Calculated properties

According to r2SCAN-D4//ωB97X-D3(BJ), the gas-phase reaction NH3 + SiH(OSiH3)3 → H2 + Si(NH2)(OSiH3)3 (second reactant: a molecular model of a hydride; surface modeled: silica) (remark: not checked against measurements) has a reaction enthalpy at 298 K of -68.4 kJ/mol. At the CCSD(T)//ωB97X-D3(BJ) level, the gas-phase oxidative addition Rh(CH2CHCH2)(CO) + Si2H6 → Rh(CH2CHCH2)(SiH3)2(CO) (remark: the same calculation in ωB97M-V missed its lab check on transition metals' reaction enthalpies; the bond is only partly broken in the product) shows a reaction enthalpy at 298 K of -177.5 kJ/mol. At the optB88-vdW//PBE0-D3(BJ) level, the gas-phase reaction Sc(Me-amd)Cp2 → Sc(CH3NC(CH2)NCH3)Cp + CpH (Me-amd: N,N'-dimethylacetamidinate) (remark: not checked against measurements) shows a reaction enthalpy at 298 K of 287.4 kJ/mol. At the r2SCAN-D4//PBE0-D3(BJ) level, the gas-phase reaction TaI5 + H2O → TaI4(OH) + HI (remark: not checked against measurements) shows a reaction enthalpy at 298 K of -17.0 kJ/mol. At the PBE0-D3(BJ)//ωB97X-D3(BJ) level, gas-phase ligand exchange between ZrCl$_4$ and Zn(C$_2$H$_5$)$_2$ to form Zr(C$_2$H$_5$)Cl$_3$ and Zn(C$_2$H$_5$)Cl (remark: not checked against measurements) shows a reaction enthalpy at 298 K of 17.9 kJ/mol. According to rev-vdW-DF2//PBE0-D3(BJ), the gas-phase reaction SiH3Br → SiH2 + HBr (remark: not checked against measurements) has a reaction enthalpy at 298 K of 302.3 kJ/mol. According to ωB97M(2)//PBE0-D3(BJ), the gas-phase reaction HfI4 + HF → HfFI3 + HI has a reaction enthalpy at 298 K of -26.5 kJ/mol. At the r2SCAN-D4//PBE0-D3(BJ) level, the gas-phase reaction cyclo[CH(CH3)CH2CH2CH2CH2CH2] → cyclo[CH(CH3)CH2CH2CHCHCH2] + H2 (remark: not checked against measurements) shows a reaction enthalpy at 298 K of 121.5 kJ/mol. According to PBE0-D3(BJ), the gas-phase reaction AlH2(MeCp) → AlH(MeCp) + H (remark: not checked against measurements) has a reaction enthalpy at 298 K of 317.0 kJ/mol and a reaction entropy at 298 K and 1 bar of 117 J/(mol K). According to ωB97M-V//ωB97X-D3(BJ), gas-phase ligand exchange between TaBr$_5$ and SiH$_2$Cl$_2$ to form TaHBr$_4$ and SiHBrCl$_2$ (remark: not checked against measurements) has a reaction enthalpy at 298 K of 19.6 kJ/mol, a Gibbs energy of reaction at 100 °C and 1 bar of 12.1 kJ/mol, a Gibbs energy of reaction at 200 °C and 1 bar of 10.0 kJ/mol, a Gibbs energy of reaction at 300 °C and 1 bar of 7.8 kJ/mol and a Gibbs energy of reaction at 400 °C and 1 bar of 5.6 kJ/mol. According to PBE0-D3(BJ), the gas-phase reaction SiH3(NEtMe) → SiH3(NHMe) + C2H4 (remark: not checked against measurements) has a reaction enthalpy at 298 K of 90.7 kJ/mol and a reaction entropy at 298 K and 1 bar of 164 J/(mol K). At the PBE0-D3(BJ)//ωB97X-D3(BJ) level, the gas-phase reaction HfCp2Cl2 + Si(OH)(NH2)3 → Hf(OSi(NH2)3)Cp2Cl + HCl (second reactant: a molecular model of a silanol on nitride; surface modeled: silicon nitride) (remark: not checked against measurements) shows a reaction enthalpy at 298 K of 11.6 kJ/mol.